Simulation summary

With MACE-MPA-0 (machine-learned potential), we obtain for HfFeIr2CoNiGa2 (I2_12_12_1, no. 24) a volume of 14.1 Å³ per atom.
Calculations on Mo4S2Te5Se (Pm, no. 6) with HSE yield an electron effective mass of 0.56 electron masses.
Calculations on V3SiC (Cmcm, no. 63) with HISS yield a density of states within about 0.4 eV of the Fermi level of 0.378 states/eV per atom.
With rev-vdW-DF2, we obtain for a slab cut parallel to the (101) plane of Sr2Ag2In (thickness: approx. 9 Å, indexing: ordered cell, substitution: Na for outermost Sr) a calculated band gap of 0.00 eV.